single-silanol-terminated (101) surface of α-cristobalite SiO$_{2}$ with a hydroxyl density of 4.9 nm⁻², etch step (*O)3Si(NH2) + HF(g) → (*O)2SiF(NH2) + *OH (HF breaking the Si-O back bond), cell area 1.63 nm²; HSE06-D3(BJ)//r²SCAN+rVV10 (remark: not checked against measurements); adsorption energy before reaction (negative if bound) -0.81 eV; reaction energy (from the separated reactants to the product) 0.30 eV; reaction energy (from the separated reactants to the product, at the best site found) -0.32 eV